Computed values

At the transition-state theory on ωB97M-V//r2SCAN+rVV10 with a CCSD(T) cluster correction level, the etch step (*O)3SiF + HF(g) + NH3(g) → (*O)2SiF2 + *OH + NH3(g) (HF breaking the Si-O back bond, with NH3 as the proton's relay) on α-cristobalite SiO2(101) with 4.9 single silanols per nm² (1.63 nm² cell) (remark: r2SCAN+rVV10 missed its lab check on barriers; the products lie above the transition state) shows a log10 of the rate constant of crossing the barrier in s⁻¹ (from the adsorbed state, 25 °C) of -5.7, a log10 of the rate constant of crossing the barrier in s⁻¹ (from the adsorbed state, 250 °C) of 2.2 and a log10 of the rate constant of crossing the barrier in s⁻¹ (from the adsorbed state, 600 °C) of 6.4. According to B2GP-PLYP-D3(BJ)//ωB97X-D3(BJ), gaseous Cr(CO)4(CNMe) (name: tetracarbonyl(methyl isocyanide)chromium) (remark: not checked against measurements; spin-contaminated) has an adiabatic electron affinity of 0.98 eV and an anion vertical detachment energy of 1.46 eV. According to PBEsol on r2SCAN geometries, Ti-site Pd in Ti2N (P42/mnm, #136) (remark: not checked against measurements) has a solution energy (against bulk Pd and bulk Ti) of 2.78 eV. According to r2SCAN + T-matrix and Boltzmann transport, Zn-site Sb in ZnSe (q = +1, defect density 1×10²⁰ cm⁻³, RTA at 300 K, without phonon-carrier scattering) (remark: this method missed its lab check on dopants that give free carriers; the defect's scattering is probably a little low) has a phonon frequency (below which 50% of the heat is carried) of 1.9 THz and a phonon mean free path (below which 50% of the heat is carried) of 58 nm.